Calculated properties

[DFT (r2SCAN)] Ti3FeIr2 (space group P4/mmm, tetragonal) (remark: doubtful: a missing or small moment may come from starting with too little spin, or none): density of states within about 0.4 eV of the Fermi level = 0.716 states/eV per atom
[DFT (r2SCAN)] Fr2NaFeCl6 (space group Fm-3m, cubic), (110) surface plane, 14.6 Å film: ionization potential = 6.65 eV
[DFT (PBEsol)] HfSn2SiO8 (space group Immm): transverse speed of sound in a polycrystal = 3.620 km/s, elastic Debye temperature = 538.8 K
[rVV10] calcium perrhenate (space group C2/m, monoclinic): volume = 16.0 Å³/atom